La12Fe6Sn (Im-3)
functional: DFT (r2SCAN)
largest spin magnetic moment in an atom-centered sphere: 2.34 Bohr magnetons

monoclinic La8Co2In (No. 12)
functional: DFT (r2SCAN)
largest spin magnetic moment in an atom-centered sphere: 0.45 Bohr magnetons

MnNi2CuN (P4/mmm)
functional: DFT (r2SCAN)
largest spin magnetic moment in an atom-centered sphere: 3.07 Bohr magnetons

trigonal MgMnTeO6 (No. 163)
functional: r2SCAN+U
largest spin magnetic moment in an atom-centered sphere: 2.59 Bohr magnetons

monoclinic LiSr2Co2N3 (No. 15)
functional: DFT (r2SCAN)
largest spin magnetic moment in an atom-centered sphere: 1.50 Bohr magnetons
stabilization energy of the best altermagnetic state over the best competing magnetic state: -103 meV per magnetic atom

K2NiF4-type K2FeF4
functional: r2SCAN+U
largest spin magnetic moment in an atom-centered sphere: 3.44 Bohr magnetons

orthorhombic Rb2Fe2O(AsO4)2 (No. 62)
functional: r2SCAN+U
largest spin magnetic moment in an atom-centered sphere: 3.94 Bohr magnetons
average spin splitting in the highest 1 eV of occupied states: 0.001 eV
splitting between spin-up and spin-down bands averaged over the bottom 1 eV of empty states: 0.00 eV
stabilization energy of the best altermagnetic state over the best competing magnetic state: 0.0 meV per magnetic atom

HfV2F8 (C2/m)
functional: r2SCAN+U
largest spin magnetic moment in an atom-centered sphere: 2.26 Bohr magnetons

orthorhombic CsCuF5 (No. 71)
functional: DFT (r2SCAN)
largest spin magnetic moment in an atom-centered sphere: 0.37 Bohr magnetons

HfNbO4 (P21/c)
functional: DFT (r2SCAN)
largest spin magnetic moment in an atom-centered sphere: 0.46 Bohr magnetons
stabilization energy of the best altermagnetic state over the best competing magnetic state: -19 meV per magnetic atom

monoclinic Ba3MgW2O9 (No. 5)
functional: r2SCAN+U
largest spin magnetic moment in an atom-centered sphere: 0.39 Bohr magnetons
stabilization energy of the best altermagnetic state over the best competing magnetic state: -31 meV per magnetic atom

monoclinic CaMn3O6 (No. 14)
functional: r2SCAN+U
largest spin magnetic moment in an atom-centered sphere: 3.31 Bohr magnetons
stabilization energy of the best altermagnetic state over the best competing magnetic state: -4.1 meV per magnetic atom

Sr2PtIrO6 (C2/m)
functional: DFT (r2SCAN)
largest spin magnetic moment in an atom-centered sphere: 0.97 Bohr magnetons

orthorhombic CsCeMnO3 (No. 63)
functional: r2SCAN+U
largest spin magnetic moment in an atom-centered sphere: 3.85 Bohr magnetons
stabilization energy of the best altermagnetic state over the best competing magnetic state: -16 meV per magnetic atom

orthorhombic VRhPd2 (No. 59)
functional: DFT (r2SCAN)
largest spin magnetic moment in an atom-centered sphere: 0.84 Bohr magnetons

CuNiSe2 (P-1)
functional: DFT (r2SCAN)
largest spin magnetic moment in an atom-centered sphere: 0.55 Bohr magnetons